- polar orthorhombic HfO2(111) thin film (space group Pca2_1) with vanadium (111) top and bottom electrodes shorted together, ferroelectric thickness 6 cation layers, mismatch strain applied to the bcc V metal, abrupt junctions, one domain, P referred to centrosymmetric cubic fluorite: r²SCAN+rVV10 (remark: not checked against measurements) algebraically smaller principal strain of the electrode made commensurate with the film (compression negative) -2.6 %, max. principal electrode strain for lattice matching to the film (tensile > 0) -0.1 %